Computed values

Formula	Case	Theory	Remark	Result
association of the [Ni(H<sub>2</sub>O)<sub>6</sub>]²⁺ and C<sub>6</sub>H<sub>5</sub>O<sub>7</sub>³⁻ ions in water to form [Ni(C<sub>6</sub>H<sub>5</sub>O<sub>7</sub>)(H<sub>2</sub>O)<sub>3</sub>]⁻ with loss of 3 H<sub>2</sub>O	ligand, in any protonation state: citrate	PBE0-D3(BJ)/SMD//B3LYP-D4 with no outer waters	the same calculation in ωB97M-V/SMD missed its lab check; the method's mean absolute error on like measurements is 8.8 log units	log K for binding at 25 °C 22.9
reaction [Cr(H<sub>2</sub>O)<sub>6</sub>]³⁺ + C<sub>4</sub>H<sub>4</sub>O<sub>6</sub>²⁻ ⇌ [Cr(C<sub>4</sub>H<sub>4</sub>O<sub>6</sub>)(H<sub>2</sub>O)<sub>4</sub>]⁺ + 2 H<sub>2</sub>O in aqueous solution	ligand, in any protonation state: L-tartrate	ωB97M-V/SMD//B3LYP-D4 with no outer waters	this method missed its lab check; the method's mean absolute error on like measurements is 8.1 log units	log K for binding at 25 °C 22.1; standard Gibbs free energy change for the reaction at 25 °C -126.4 kJ/mol